DFT results

With r2SCAN+U+rVV10, we obtain for hexagonal TiH2Br3 (P6_3/mmc) a formation energy of -0.93 eV atom⁻¹.